At the GGA-PBEsol level, amorphous Ru48W12N40 (melt-quenched) (remark: a learned potential made the glass) shows a shortest W–W nearest-neighbor distance of 2.78 Å, a shortest d(W–N) of 1.84 Å, a shortest d(W–Ru) of 2.47 Å, a shortest N–N nearest-neighbor distance of 2.42 Å, a shortest d(N–Ru) of 1.86 Å and a shortest Ru–Ru nearest-neighbor distance of 2.35 Å.
According to GGA-PBEsol, randomly placed W atoms on Ir sites in Ir [Fm-3m] (5.8 per 100 lattice sites) has a minimum W–W nearest-neighbor distance of 2.81 Å, a minimum interatomic distance r$_{min}$ for W-Ir pairs of 2.63 Å and a minimum Ir–Ir nearest-neighbor distance of 2.66 Å.